Computed values

BiZr8 [I4/mmm] by r²SCAN -> H2 mass uptake (step 1) 0.54 %